Crystal; Symmetry; Method; Remark; Formation energy [eV/atom]
rhombohedral MnPtO3; R-3; HSE; -; -1.10
tetragonal PtAuSn4; P4/mmm; DFT-LDA; -; -0.23
tetragonal Fe2Co3Ni; P4mm; BLYP; doubtful: it includes the strain energy of another functional's geometry; 0.03
monoclinic In2AlP2As; Cm; optB86b-vdW; doubtful: it includes the strain energy of another functional's geometry; -0.32
MgCrBr6; R-3; DFT-LDA; doubtful: it includes the strain energy of another functional's geometry; -1.14
monoclinic BaSr3AsSbBr2; Pm; HSE; -; -1.71
MgRu2B2; P4/mbm; AM05; -; -0.26
cubic MgSc2O4; Fd-3m; LAK; doubtful: it includes the strain energy of another functional's geometry; -3.62
hexagonal FrScTe2; P6_3/mmc; r²SCAN; -; -1.44
orthorhombic BeCd4SSe4; Imm2; PET-OMAD-S (machine-learned potential); -; -0.58
Ti3Ru2Ir; P4/mmm; optB88-vdW; doubtful: it includes the strain energy of another functional's geometry; -0.80
tetragonal SnPbSeTe; P4/nmm; rVV10; -; -0.43
trigonal AlSiCN; P3m1; RPA@r²SCAN; -; -0.94
triclinic H2InI5; P1; DFT-LDA; doubtful: it includes the strain energy of another functional's geometry; -0.55
orthorhombic AuCu4InSn2; Pmm2; r²SCAN; -; 0.06
Be4IrIn; F-43m; GGA-PBEsol; -; -0.25
monoclinic Al3InS4Se2; Cm; vdW-DF3-opt1; -; -0.96
monoclinic AlGa5Te6; Cm; r²SCAN+rVV10; doubtful: it includes the strain energy of another functional's geometry; -0.42
Cd3HgTl4Cl4; I-42m; HSE; -; -0.60
monoclinic MgHgSeTe; Cm; r²SCAN; -; -0.71
cubic LiAgSe; F-43m; PET-OMAD-S (machine-learned potential); -; -0.64
tetragonal Al4P2AsSb; P-42m; r²SCAN; -; -0.54
monoclinic Cs5RbCl2Br4; C2/m; r²SCAN; -; -2.15
Nb2IrRh; P4/mmm; RPA@r²SCAN; -; -0.50